First-principles data

We ran HSE06-D3(BJ)//r2SCAN+rVV10 on the reaction [CHO2]* + MoCl5 → Cl* + [CHO2]MoCl4 at a full inhibitor layer of HCOOH (bound by HCOOH + OH* → CHO2* + H2O; 4.1 per nm²), less one molecule per cell, on amorphous SiO2 with 4.1×10¹⁴ OH/cm² (in-plane cell area 1.45 nm²) (remark: not checked against measurements; one patch of a glass that a learned potential made; the separated products may be too high; the slab has a lower form) and found that its reaction energy (from the separated reactants to the separated products) is 0.31 eV. We ran optB88-vdW//rev-vdW-DF2 on the reaction RuH2(PF3)4(g) + SiCl4(g) + H2(g) → RuSi(s) + 4 PF3(g) + 4 HCl(g) (remark: this method missed its lab check, putting depositions too far uphill) and found that its electronic reaction energy is 4.21 eV, its reaction free energy with each gas at 1 bar (200 °C) is 0.25 eV, its reaction free energy with each gas at 1 bar (300 °C) is -0.52 eV and its reaction free energy with each gas at 1 bar (400 °C) is -1.27 eV. We ran scalar-relativistic CCSD(T) on a single gas-phase pair of neutral Mg and Mn atoms (lowest potential curve found, separated-atom asymptote set to zero) (remark: not checked against measurements; less sure, as one determinant describes the pair poorly) and found that its interaction energy (0.8 Å apart) is 149.2 eV, its interaction energy (1.2 Å apart) is 27.42 eV, its interaction energy (1.3 Å apart) is 19.28 eV, its interaction energy (1.4 Å apart) is 13.78 eV, its interaction energy (1.5 Å apart) is 10.23 eV and its interaction energy (1.6 Å apart) is 7.876 eV. We ran ωB97X-D3(BJ) on a ligand-exchange intermediate for ZrF4(g) + Al(C2H5)3(g) → Zr(C2H5)F3(g) + Al(C2H5)2F(g) (singlet spin state, old bonds retained alongside the new) and found that its Al-F distance (bond that the reaction forms) is 1.80 Å and its Al-F Mayer bond order (bond that the reaction forms) is 0.67.